Relaxed structures from a DFT study of a Ge dangling bond (backed by two Si and one Ge) near the interface of SiO2 on relaxed Si0.75Ge0.25(001)

They can include metastable forms and reference structures, such as a clean host or a free molecule. Learned potentials proposed many of the starting structures, and made any amorphous part.

A reaction's end (Ge24H4O72Si112), relaxed in r2SCAN:
212
Lattice="10.9898 0 0 0 10.9898 0 0.0872 0.6446 30.3031" pbc="T T T"
H 2.726 8.345 0.03
O 10.623 5.259 0.127
O 10.914 0.379 0.297
O 5.282 9.129 0.426
O 3.504 10.958 0.379
Ge 6.601 1.212 0.541
Ge 1.72 7.319 0.536
Si 4.686 4.706 0.701
Si 6.565 6.267 0.715
Si 0.952 1.543 0.831
Si 9.862 10.199 0.772
Si 9.5 4.369 0.89
Si 5.767 8.233 1.719
Si 2.733 0.405 1.797
Si 5.59 2.91 1.937
Si 2.869 5.701 1.883
Si 0.105 8.501 1.915
Si 8.201 0.209 2.043
Si 10.819 2.973 2.189
Si 8.2 5.667 2.256
Si 4.207 7.104 3.229
Si 1.534 9.828 3.23
Si 4.144 1.611 3.265
Si 1.443 4.338 3.265
Si 9.684 7.152 3.316
Si 6.939 9.668 3.268
Si 9.523 1.553 3.48
Si 6.925 4.16 3.467
Ge 5.5 0.115 4.602
Si 2.856 8.459 4.636
Ge 0.064 0.142 4.663
Si 2.797 2.969 4.657
Ge 0.049 5.699 4.667
Ge 5.499 5.65 4.679
Si 8.333 8.454 4.72
Si 8.273 2.91 4.882
Ge 6.868 1.489 6.128
Ge 1.436 1.581 6.068
Si 4.127 4.297 6.096
Si 9.682 4.319 6.125
Ge 6.943 7.045 6.076
Ge 1.458 7.097 6.06
Si 4.157 9.784 6.076
Si 9.679 9.789 6.11
Si 2.808 0.17 7.45
Si 5.535 8.435 7.441
Si 0.053 2.944 7.468
Si 5.499 2.923 7.463
Si 2.79 5.677 7.457
Si 8.307 5.669 7.481
Si 0.05 8.433 7.471
Si 8.312 11.143 7.479
Si 4.143 1.562 8.82
Si 9.664 1.566 8.813
Si 1.438 4.293 8.814
Si 6.928 4.266 8.803
Si 4.157 7.063 8.796
Si 9.651 7.069 8.823
Si 1.443 9.785 8.82
Si 6.926 9.78 8.802
Si 2.817 2.949 10.181
Si 8.316 2.931 10.18
Ge 5.514 5.645 10.166
Ge 11.009 5.641 10.183
Si 2.815 8.423 10.188
Si 8.281 8.448 10.17
Ge 0.046 11.159 10.205
Ge 5.54 11.162 10.189
Ge 1.467 1.594 11.605
Ge 6.949 1.584 11.612
Si 4.155 4.278 11.596
Si 9.646 4.268 11.596
Ge 1.436 7.022 11.585
Ge 6.908 7.065 11.558
Si 4.171 9.777 11.577
Si 9.622 9.781 11.571
Si 8.282 5.673 12.912
Si 10.964 8.381 12.894
Si 0.071 2.969 12.987
Si 5.57 2.993 12.985
Si 2.779 5.594 12.987
Si 5.5 8.405 12.962
Si 2.861 11.167 12.951
Si 8.324 11.17 12.986
Si 1.369 9.774 14.132
Si 4.25 1.584 14.321
Si 9.678 1.624 14.322
Si 4.079 7.033 14.303
Si 9.659 6.956 14.295
Si 6.971 9.71 14.278
Si 1.427 4.271 14.443
Si 6.903 4.431 14.353
Si 2.592 8.363 15.547
Si 8.56 3.294 15.617
Si 8.325 8.343 15.642
Ge 0.063 11.133 15.626
Ge 5.583 11.035 15.657
Si 2.802 2.808 15.757
Ge 5.467 5.805 15.788
H 7.395 2.141 15.865
Ge 10.948 5.602 15.862
Ge 3.65 10.077 16.738
Si 10.106 9.314 16.822
Si 1.97 0.814 16.863
Si 0.822 7.629 16.943
Si 6.942 1.358 17.121
Si 4.179 4.237 17.068
Si 6.9 7.21 17.155
Ge 10.044 3.806 17.456
O 8.334 0.927 17.865
O 7.542 6.06 18.092
O 3.268 5.07 18.196
O 6.324 8.354 18.204
H 3.899 9.682 18.182
Si 5.42 2.646 18.304
O 9.732 9.75 18.381
O 1.81 0.677 18.53
O 1.087 7.592 18.594
O 4.31 1.504 18.707
Si 8.771 5.349 18.887
Si 8.842 10.914 19.051
Si 2.862 1.513 19.436
O 2.216 2.969 19.403
Si 2.357 4.543 19.434
O 0.871 5.129 19.357
O 9.737 6.574 19.426
O 7.465 10.311 19.649
O 6.076 3.154 19.686
Si 0.341 6.627 19.663
Si 6.461 9.046 19.662
O 9.707 0.706 20.186
O 5.01 9.582 20.181
O 8.083 4.731 20.25
Si 6.634 4.232 20.743
O 5.547 5.427 20.836
O 7.011 8.01 20.791
O 2.985 4.913 20.866
O 3.788 7.386 20.889
O 3.112 1.072 20.956
O 0.738 6.971 21.189
Si 4.122 5.896 21.415
Si 4.191 8.865 21.394
Si 10.24 11.296 21.673
O 2.868 9.657 21.848
O 9.901 9.725 21.824
O 0.834 11.449 21.96
Si 2.422 11.196 22.125
O 6.755 3.466 22.152
Si 6.736 8.039 22.393
O 5.261 8.694 22.624
Si 0.439 6.67 22.744
O 9.427 1.137 22.79
O 4.059 5.853 23.025
O 6.848 6.539 22.956
O 10.935 5.174 23.122
O 10.125 7.514 23.15
O 7.826 8.921 23.183
Si 9.435 8.947 23.154
O 2.971 0.604 23.589
O 1.764 7.005 23.623
O 4.982 2.245 23.747
Si 6.342 3.098 23.664
Si 9.054 1.846 24.195
Si 3.106 6.334 24.245
O 7.485 2.151 24.271
O 9.9 3.192 24.316
Si 10.041 4.777 24.42
Si 7.045 5.875 24.418
O 6.213 4.486 24.497
O 9.941 9.631 24.49
Si 3.925 1.4 24.628
O 8.606 5.51 24.551
O 2.772 5.043 25.14
O 3.897 7.408 25.158
O 3.007 2.452 25.434
O 9.381 0.948 25.491
O 6.497 6.944 25.516
O 4.651 11.435 25.731
O 10.837 5.152 25.77
Si 10.086 10.53 25.785
O 0.684 10.711 26.016
Si 3.148 3.873 26.174
Si 5.13 7.523 26.21
O 5.234 9.066 26.692
O 4.603 4.063 26.849
Si 4.498 10.472 27.041
O 9.421 9.824 27.084
O 2.917 10.247 27.301
O 2.16 3.902 27.426
Si 10.573 5.115 27.355
Si 1.448 10.869 27.43
O 4.861 6.602 27.514
O 9.078 5.639 27.701
O 1.4 1.43 27.821
O 10.717 3.598 27.957
Si 5.136 5.073 27.991
O 0.662 6.14 28.02
O 6.704 4.707 28.115
Si 1.189 2.952 28.271
O 5.069 11.102 28.439
Si 10.055 9.532 28.542
O 0.624 10.011 28.528
Si 7.949 5.43 28.834
O 10.084 7.984 28.955
O 4.431 4.904 29.441
Si 0.306 6.972 29.369
O 7.38 6.813 29.506
H 7.402 2.39 29.613
O 9.238 10.334 29.68
O 1.553 3.043 29.836
O 8.561 4.48 30.014
Si 5.066 11.229 30.079

A reaction's end (Ge24H4O72Si112), relaxed in r2SCAN:
212
Lattice="10.9898 0 0 0 10.9898 0 0.0872 0.6446 30.3031" pbc="T T T"
H 2.73 8.344 0.026
O 10.629 5.256 0.132
O 10.916 0.377 0.297
O 5.284 9.13 0.425
O 3.507 10.958 0.378
Ge 6.604 1.212 0.538
Ge 1.724 7.319 0.533
Si 4.687 4.707 0.7
Si 6.566 6.267 0.714
Si 0.954 1.542 0.828
Si 9.865 10.197 0.771
Si 9.501 4.368 0.89
Si 5.768 8.234 1.717
Si 2.735 0.405 1.794
Si 5.592 2.91 1.934
Si 2.871 5.702 1.881
Si 0.109 8.5 1.913
Si 8.203 0.208 2.039
Si 10.82 2.97 2.188
Si 8.2 5.666 2.255
Si 4.208 7.104 3.227
Si 1.536 9.827 3.227
Si 4.146 1.612 3.261
Si 1.444 4.338 3.261
Si 9.686 7.152 3.312
Si 6.941 9.669 3.265
Si 9.524 1.549 3.476
Si 6.925 4.16 3.465
Ge 5.503 0.117 4.597
Si 2.857 8.459 4.632
Ge 0.065 0.14 4.661
Si 2.799 2.97 4.654
Ge 0.051 5.699 4.662
Ge 5.499 5.65 4.677
Si 8.335 8.454 4.717
Si 8.274 2.905 4.876
Ge 6.869 1.488 6.128
Ge 1.439 1.582 6.063
Si 4.127 4.298 6.096
Si 9.682 4.315 6.113
Ge 6.944 7.045 6.072
Ge 1.46 7.098 6.057
Si 4.16 9.786 6.068
Si 9.68 9.788 6.109
Si 2.813 0.171 7.441
Si 5.536 8.438 7.434
Si 0.054 2.945 7.46
Si 5.5 2.925 7.462
Si 2.791 5.68 7.457
Si 8.307 5.661 7.468
Si 0.051 8.432 7.469
Si 8.311 11.141 7.477
Si 4.145 1.562 8.816
Si 9.663 1.569 8.803
Si 1.433 4.294 8.81
Si 6.927 4.273 8.802
Si 4.16 7.071 8.792
Si 9.652 7.052 8.808
Si 1.45 9.788 8.811
Si 6.925 9.775 8.803
Si 8.316 2.933 10.172
Si 2.819 2.957 10.17
Ge 11.005 5.639 10.187
Ge 5.519 5.661 10.166
Si 2.818 8.428 10.186
Si 8.275 8.414 10.152
Ge 0.051 11.165 10.186
Ge 5.541 11.164 10.189
Si 9.644 9.739 11.513
Ge 1.472 1.596 11.593
Ge 6.951 1.594 11.607
Si 4.154 4.293 11.582
Si 9.627 4.272 11.601
Ge 1.441 7.021 11.58
Ge 6.911 7.062 11.587
Si 4.172 9.782 11.581
Si 10.969 8.376 12.889
Si 8.313 11.087 12.902
Si 2.86 11.177 12.948
Si 0.093 3.005 12.974
Si 5.554 3.009 12.971
Si 2.781 5.604 12.989
Si 8.278 5.663 12.954
Si 5.499 8.421 12.982
Si 9.846 1.397 14.133
Si 1.385 9.764 14.127
Si 4.241 1.61 14.3
Si 9.66 6.975 14.305
Si 4.06 7.059 14.314
Si 6.965 9.74 14.3
Si 6.831 4.458 14.374
Si 1.423 4.305 14.463
H 8.78 2.279 14.892
Si 2.633 8.423 15.579
Si 8.324 8.364 15.65
Si 2.809 2.841 15.748
Ge 0.102 11.095 15.661
Ge 5.681 11.205 15.65
Ge 5.427 5.844 15.815
Ge 10.969 5.673 15.877
Si 8.163 3.362 15.96
Ge 3.754 10.157 16.706
Si 2.017 0.839 16.848
Si 10.101 9.308 16.856
Si 7.077 1.611 17.042
Si 0.859 7.666 16.966
Si 4.185 4.237 17.098
Si 6.892 7.24 17.165
Ge 10.03 3.878 17.379
O 8.338 0.947 17.886
O 7.531 6.092 18.106
O 3.258 5.067 18.214
O 6.323 8.387 18.208
H 3.954 9.749 18.154
Si 5.426 2.615 18.314
O 9.718 9.764 18.399
O 1.81 0.678 18.504
O 1.093 7.593 18.618
O 4.298 1.485 18.696
Si 8.763 5.353 18.874
Si 8.825 10.94 19.062
Si 2.857 1.502 19.433
O 2.21 2.958 19.414
O 0.871 5.122 19.376
O 9.736 6.561 19.432
Si 2.355 4.533 19.453
O 6.005 3.135 19.732
Si 0.34 6.619 19.675
Si 6.457 9.067 19.674
O 7.463 10.324 19.684
O 9.707 0.713 20.202
O 8.066 4.694 20.21
O 4.998 9.586 20.192
Si 6.622 4.218 20.745
O 7 8.013 20.792
O 3.101 1.049 20.949
O 2.99 4.9 20.883
O 5.554 5.431 20.852
O 3.782 7.379 20.889
O 0.729 6.97 21.201
Si 4.123 5.893 21.422
Si 4.182 8.858 21.4
Si 10.235 11.294 21.684
O 9.903 9.72 21.831
O 2.857 9.644 21.86
O 0.829 11.447 21.978
Si 2.416 11.185 22.129
O 6.779 3.473 22.164
Si 6.731 8.039 22.395
O 5.252 8.684 22.63
O 9.42 1.127 22.807
Si 0.43 6.669 22.755
O 4.058 5.862 23.033
O 6.856 6.54 22.959
O 10.929 5.17 23.126
O 10.114 7.51 23.162
O 7.819 8.925 23.183
Si 9.428 8.945 23.158
O 2.977 0.601 23.587
O 1.755 7.004 23.634
O 4.989 2.242 23.741
Si 6.347 3.099 23.669
Si 9.054 1.843 24.208
O 7.487 2.159 24.291
O 9.908 3.185 24.327
Si 3.101 6.337 24.251
Si 10.039 4.771 24.425
Si 7.043 5.872 24.421
O 6.203 4.488 24.5
O 9.93 9.628 24.497
Si 3.931 1.399 24.623
O 8.6 5.496 24.562
O 2.772 5.043 25.143
O 3.89 7.411 25.168
O 3.014 2.451 25.43
O 9.38 0.946 25.506
O 6.493 6.943 25.518
O 4.655 11.434 25.729
O 10.838 5.153 25.773
Si 10.083 10.525 25.79
O 0.682 10.701 26.017
Si 3.149 3.871 26.172
Si 5.128 7.524 26.212
O 5.236 9.066 26.696
O 4.603 4.062 26.852
Si 4.499 10.473 27.038
O 9.42 9.816 27.089
O 2.918 10.25 27.302
O 2.159 3.896 27.422
Si 10.574 5.114 27.357
Si 1.447 10.864 27.429
O 4.862 6.603 27.518
O 9.079 5.641 27.704
O 1.392 1.425 27.82
O 10.715 3.598 27.96
Si 5.136 5.074 27.991
O 0.664 6.137 28.024
O 6.704 4.708 28.118
Si 1.187 2.949 28.268
O 5.071 11.105 28.437
Si 10.057 9.526 28.545
O 0.627 10.005 28.529
Si 7.949 5.431 28.834
O 10.085 7.979 28.963
O 4.431 4.903 29.441
Si 0.309 6.969 29.372
O 7.381 6.815 29.507
H 7.405 2.39 29.611
O 9.239 10.33 29.682
O 1.555 3.04 29.833
O 8.561 4.481 30.016
Si 5.068 11.23 30.076

A reaction's end (Ge24H4O72Si112), relaxed in r2SCAN:
212
Lattice="10.9898 0 0 0 10.9898 0 0.0872 0.6446 30.3031" pbc="T T T"
H 2.729 8.346 0.035
O 10.637 5.247 0.134
O 10.913 0.376 0.3
O 5.282 9.129 0.43
O 3.505 10.959 0.377
Ge 6.603 1.211 0.541
Ge 1.725 7.321 0.544
Si 4.688 4.707 0.702
Si 6.565 6.268 0.719
Si 0.952 1.541 0.829
Si 9.863 10.197 0.779
Si 9.502 4.367 0.893
Si 5.766 8.234 1.723
Si 2.734 0.406 1.796
Si 5.591 2.91 1.936
Si 2.872 5.701 1.887
Si 0.107 8.501 1.921
Si 8.201 0.21 2.046
Si 10.82 2.969 2.19
Si 8.202 5.667 2.256
Si 4.208 7.103 3.234
Si 1.536 9.83 3.232
Si 4.144 1.613 3.264
Si 1.443 4.338 3.265
Si 9.685 7.152 3.318
Si 6.939 9.67 3.271
Si 9.523 1.551 3.482
Si 6.925 4.16 3.467
Ge 5.5 0.118 4.602
Si 2.856 8.46 4.638
Ge 0.065 0.142 4.666
Si 2.797 2.971 4.658
Ge 0.05 5.7 4.668
Ge 5.501 5.65 4.682
Si 8.334 8.455 4.721
Si 8.272 2.91 4.883
Ge 6.866 1.49 6.133
Ge 1.436 1.584 6.068
Si 4.127 4.299 6.099
Si 9.68 4.32 6.122
Ge 6.943 7.047 6.077
Ge 1.458 7.099 6.062
Si 4.158 9.789 6.075
Si 9.679 9.79 6.114
Si 2.809 0.173 7.448
Si 5.536 8.44 7.438
Si 0.051 2.947 7.465
Si 5.496 2.926 7.468
Si 2.791 5.68 7.459
Si 8.307 5.67 7.479
Si 0.05 8.435 7.476
Si 8.31 11.143 7.483
Si 4.139 1.564 8.825
Si 9.662 1.57 8.811
Si 1.432 4.296 8.812
Si 6.928 4.272 8.804
Si 4.16 7.071 8.793
Si 9.65 7.066 8.823
Si 1.446 9.791 8.819
Si 6.925 9.777 8.808
Si 8.314 2.934 10.179
Si 2.804 2.952 10.181
Ge 11.007 5.642 10.187
Ge 5.519 5.661 10.165
Si 2.819 8.43 10.186
Si 8.281 8.438 10.174
Ge 0.049 11.168 10.199
Ge 5.541 11.165 10.19
Ge 1.453 1.603 11.616
Ge 6.952 1.588 11.611
Si 4.148 4.294 11.575
Si 9.642 4.268 11.6
Ge 1.437 7.029 11.581
Ge 6.912 7.065 11.583
Si 4.172 9.782 11.58
Si 9.629 9.78 11.553
Si 8.28 5.652 12.936
Si 10.972 8.395 12.887
Si 2.859 11.177 12.946
Si 0.044 2.968 13.007
Si 5.55 3.007 12.955
Si 2.786 5.609 12.982
Si 5.504 8.42 12.976
Si 8.331 11.153 12.968
Si 1.377 9.781 14.136
Si 4.255 1.595 14.294
Si 9.658 1.592 14.329
Si 4.082 7.045 14.308
Si 9.655 6.981 14.281
Si 6.969 9.741 14.287
Si 1.441 4.271 14.43
Si 6.876 4.406 14.356
Si 8.286 3.018 15.627
Si 2.645 8.418 15.561
Si 8.339 8.374 15.646
Ge 0.078 11.138 15.632
Si 2.826 2.825 15.743
Ge 5.678 11.171 15.657
Ge 0.062 5.725 15.809
Ge 5.468 5.811 15.79
Ge 3.749 10.144 16.704
Si 2.011 0.819 16.841
Si 10.118 9.34 16.846
Si 7.11 1.58 17.003
Si 0.879 7.701 16.966
Si 4.2 4.235 17.076
Si 6.888 7.252 17.142
Ge 9.743 4.14 17.176
H 10.751 3.077 17.631
O 8.356 0.965 17.911
O 7.523 6.122 18.121
O 3.267 5.071 18.187
O 6.315 8.4 18.183
H 3.939 9.74 18.155
Si 5.465 2.624 18.27
O 9.725 9.763 18.399
O 1.84 0.673 18.506
O 1.109 7.596 18.617
O 4.339 1.499 18.686
Si 8.728 5.418 18.931
Si 8.835 10.937 19.069
O 0.858 5.11 19.312
Si 2.895 1.507 19.416
O 2.228 2.958 19.386
Si 2.353 4.534 19.415
O 9.75 6.586 19.44
O 6.085 3.14 19.677
Si 0.361 6.61 19.662
Si 6.456 9.065 19.655
O 7.474 10.313 19.685
O 9.716 0.711 20.209
O 5.002 9.591 20.178
O 8.072 4.735 20.256
Si 6.617 4.212 20.742
O 5.53 5.405 20.834
O 6.988 7.992 20.763
O 3.134 1.065 20.94
O 2.96 4.919 20.853
O 3.787 7.383 20.873
O 0.753 6.925 21.192
Si 4.105 5.891 21.404
Si 4.188 8.861 21.384
Si 10.258 11.302 21.688
O 2.864 9.653 21.84
O 9.944 9.727 21.846
O 0.853 0.484 21.96
Si 2.437 11.199 22.113
O 6.762 3.455 22.15
Si 6.734 8.03 22.37
O 5.259 8.682 22.612
Si 0.432 6.645 22.747
O 9.445 1.135 22.812
O 6.857 6.534 22.942
O 4.043 5.853 23.013
O 10.927 5.15 23.127
O 10.112 7.491 23.124
O 7.828 8.921 23.14
Si 9.437 8.933 23.149
O 2.989 0.597 23.579
O 1.748 6.991 23.634
O 4.995 2.235 23.747
Si 6.348 3.095 23.665
Si 9.063 1.837 24.217
Si 3.1 6.327 24.243
O 7.498 2.165 24.281
O 9.921 3.174 24.369
Si 10.04 4.764 24.434
Si 7.042 5.871 24.408
O 6.199 4.489 24.485
O 8.598 5.485 24.548
O 9.913 9.581 24.514
Si 3.934 1.392 24.625
O 2.78 5.033 25.139
O 3.893 7.404 25.15
O 3.014 2.443 25.43
O 9.365 0.915 25.501
O 6.495 6.945 25.502
O 4.657 11.428 25.73
O 10.836 5.175 25.774
Si 10.071 10.497 25.794
O 0.671 10.681 26.015
Si 3.152 3.862 26.173
Si 5.128 7.519 26.201
O 5.226 9.059 26.692
O 4.605 4.05 26.855
Si 4.495 10.468 27.041
O 9.411 9.8 27.101
O 2.911 10.254 27.298
O 2.157 3.892 27.419
Si 10.574 5.127 27.359
Si 1.436 10.861 27.426
O 4.862 6.593 27.502
O 9.079 5.652 27.705
O 1.371 1.425 27.803
O 10.712 3.607 27.953
Si 5.139 5.069 27.989
O 0.666 6.145 28.027
O 6.708 4.708 28.114
Si 1.18 2.947 28.263
O 5.069 11.096 28.439
O 0.622 10.004 28.532
Si 10.053 9.522 28.557
Si 7.949 5.435 28.836
O 10.084 7.977 28.981
O 4.435 4.907 29.44
Si 0.313 6.969 29.382
O 7.375 6.816 29.508
H 7.405 2.39 29.614
O 9.235 10.33 29.69
O 1.549 3.033 29.826
O 8.563 4.484 30.015
Si 5.066 11.228 30.079

A reaction's end (Ge24H4O72Si112), relaxed in r2SCAN:
212
Lattice="10.9898 0 0 0 10.9898 0 0.0872 0.6446 30.3031" pbc="T T T"
H 2.734 8.346 0.033
O 10.641 5.247 0.138
O 10.916 0.376 0.301
O 5.285 9.129 0.425
O 3.507 10.957 0.378
Ge 6.605 1.21 0.537
Ge 1.728 7.321 0.541
Si 4.69 4.705 0.702
Si 6.566 6.268 0.716
Si 0.954 1.541 0.83
Si 9.865 10.197 0.78
Si 9.504 4.367 0.893
Si 5.768 8.234 1.718
Si 2.736 0.405 1.795
Si 5.595 2.909 1.934
Si 2.874 5.7 1.883
Si 0.111 8.501 1.919
Si 8.203 0.21 2.044
Si 10.82 2.969 2.191
Si 8.203 5.668 2.255
Si 4.21 7.103 3.229
Si 1.538 9.828 3.231
Si 4.149 1.612 3.261
Si 1.446 4.337 3.26
Si 9.688 7.152 3.314
Si 6.941 9.669 3.266
Si 9.524 1.551 3.481
Si 6.928 4.16 3.465
Ge 5.503 0.116 4.597
Si 2.858 8.458 4.635
Ge 0.065 0.14 4.662
Si 2.8 2.969 4.653
Ge 5.503 5.65 4.677
Ge 0.055 5.699 4.661
Si 8.337 8.455 4.717
Si 8.274 2.909 4.881
Ge 6.868 1.487 6.129
Ge 1.44 1.582 6.062
Si 4.129 4.297 6.093
Si 9.687 4.319 6.114
Ge 6.947 7.045 6.071
Ge 1.459 7.097 6.058
Si 4.162 9.786 6.069
Si 9.679 9.79 6.11
Si 2.812 0.17 7.44
Si 5.541 8.439 7.432
Si 0.055 2.943 7.458
Si 5.497 2.923 7.461
Si 2.793 5.678 7.453
Si 8.316 5.669 7.468
Si 0.049 8.433 7.47
Si 8.311 11.141 7.481
Si 4.141 1.558 8.818
Si 9.666 1.568 8.805
Si 1.435 4.292 8.804
Si 6.941 4.268 8.786
Si 4.164 7.069 8.783
Si 9.648 7.068 8.819
Si 1.449 9.787 8.81
Si 6.926 9.775 8.807
Ge 5.542 5.661 10.139
Si 2.806 2.946 10.171
Si 8.316 2.93 10.172
Ge 11.007 5.64 10.174
Si 2.824 8.428 10.176
Si 8.279 8.437 10.177
Ge 0.046 11.156 10.19
Ge 5.541 11.163 10.189
Si 4.191 4.275 11.534
Ge 1.458 1.586 11.605
Ge 6.96 1.579 11.608
Si 9.633 4.281 11.588
Ge 1.44 7.024 11.563
Ge 6.908 7.062 11.584
Si 4.169 9.778 11.577
Si 9.63 9.776 11.557
Si 2.847 5.613 12.912
Si 8.264 5.646 12.942
Si 10.986 8.393 12.884
Si 10.989 2.931 12.976
Si 5.569 3.003 12.954
Si 5.493 8.417 12.979
Si 2.858 11.167 12.952
Si 8.332 11.152 12.976
Si 1.367 9.781 14.149
Si 1.607 4.1 14.248
Si 4.282 1.573 14.285
Si 4.076 7.035 14.319
Si 9.628 7.01 14.265
Si 6.956 9.743 14.288
Si 9.615 1.616 14.358
Si 6.886 4.387 14.375
H 1.053 5.194 15.236
Si 2.611 8.396 15.573
Ge 0.063 11.163 15.624
Si 8.337 3.097 15.7
Si 8.321 8.389 15.653
Ge 5.682 11.168 15.675
Si 2.868 2.782 15.753
Ge 5.479 5.809 15.787
Ge 10.666 5.847 16.106
Ge 3.739 10.124 16.707
Si 1.998 0.801 16.844
Si 10.091 9.386 16.856
Si 7.112 1.617 16.997
Si 0.838 7.762 17.031
Si 4.207 4.245 17.075
Si 6.899 7.234 17.162
Ge 9.979 3.854 17.372
O 8.328 0.983 17.93
O 7.527 6.097 18.126
O 3.266 5.09 18.169
O 6.325 8.391 18.193
H 3.933 9.722 18.158
Si 5.453 2.628 18.275
O 9.697 9.792 18.408
O 1.827 0.678 18.505
O 4.325 1.494 18.669
O 1.081 7.669 18.677
Si 8.76 5.36 18.89
Si 8.808 10.96 19.088
O 0.892 5.159 19.334
Si 2.884 1.518 19.409
O 2.232 2.974 19.361
Si 2.368 4.55 19.41
O 9.742 6.563 19.448
O 6.032 3.148 19.696
Si 0.346 6.637 19.693
Si 6.452 9.064 19.664
O 7.452 10.325 19.701
O 9.693 0.723 20.23
O 8.075 4.703 20.231
O 4.991 9.582 20.176
Si 6.622 4.217 20.738
O 2.998 4.9 20.847
O 6.988 8.002 20.779
O 3.119 1.079 20.934
O 5.555 5.429 20.853
O 3.776 7.38 20.883
O 0.737 6.948 21.223
Si 4.119 5.892 21.411
Si 4.178 8.861 21.387
Si 10.248 11.303 21.701
O 2.858 9.661 21.836
O 9.939 9.725 21.853
O 0.844 0.488 21.961
Si 2.429 11.207 22.108
O 6.765 3.459 22.151
Si 6.728 8.041 22.382
O 5.248 8.687 22.617
O 9.439 1.126 22.835
Si 0.421 6.657 22.774
O 4.037 5.856 23.02
O 6.857 6.548 22.961
O 10.919 5.157 23.138
O 10.1 7.499 23.163
O 7.818 8.937 23.154
Si 9.428 8.942 23.161
O 2.984 0.604 23.573
O 4.992 2.237 23.745
Si 6.345 3.101 23.663
O 1.741 6.995 23.658
Si 9.056 1.839 24.232
O 7.492 2.174 24.291
Si 3.097 6.329 24.252
O 9.921 3.173 24.375
Si 10.036 4.763 24.442
Si 7.039 5.872 24.419
O 6.189 4.493 24.485
O 9.905 9.605 24.519
Si 3.932 1.392 24.621
O 8.592 5.478 24.565
O 2.781 5.032 25.145
O 3.894 7.402 25.161
O 3.015 2.44 25.434
O 9.352 0.928 25.525
O 6.495 6.941 25.521
O 4.653 11.422 25.724
O 10.837 5.171 25.78
Si 10.064 10.51 25.805
O 0.664 10.694 26.023
Si 3.154 3.86 26.175
Si 5.126 7.517 26.212
O 5.226 9.058 26.701
O 4.607 4.048 26.857
Si 4.492 10.468 27.038
O 9.409 9.8 27.107
O 2.909 10.252 27.298
O 2.161 3.891 27.424
Si 10.577 5.124 27.363
Si 1.435 10.862 27.431
O 4.857 6.592 27.514
O 9.082 5.651 27.71
O 1.377 1.424 27.818
O 10.716 3.606 27.962
Si 5.138 5.066 27.992
O 0.669 6.144 28.031
O 6.709 4.707 28.117
Si 1.184 2.948 28.269
O 5.065 11.101 28.436
O 0.622 10.001 28.535
Si 10.053 9.52 28.56
Si 7.95 5.434 28.837
O 10.085 7.975 28.986
O 4.436 4.898 29.444
Si 0.315 6.968 29.384
O 7.378 6.816 29.508
H 7.409 2.389 29.611
O 9.236 10.328 29.694
O 1.553 3.037 29.833
O 8.564 4.484 30.017
Si 5.067 11.228 30.075
